Simulation summary

An Al atom (in C2H6Al; bonded to 2 C, and to Cl of the surface) of reacted AlMe3 (split into C2H6AlCl (with Cl from the slab, with no bond to the surface) and CH3 (on Si)) on Si(100)-(2×1), with one Cl on each dimer atom (coverage 0.85 per nm²) was studied in r2SCAN ΔSCF on r2SCAN+rVV10 geometries (remark: its lab check passed, but had no case like this; its calibration, in a metal, may not carry over; other products may be lower), where its core-level Al 2p3/2 binding energy (from the vacuum level of the adsorbate-free surface, calibrated to one measured line) equals 79.32 eV.

Within rev-vdW-DF2, *NH2NH → *NHNH + *H over Ru(10-11) is found to have a N-H distance in the transition state (breaking bond) of 1.37 Å, a magnitude of the transition state's imaginary frequency (rigid slab) of 1138 cm-1, a net Bader charge on the adsorbate in the transition state of -0.46 e and a zero-point correction to the forward barrier of -0.19 eV.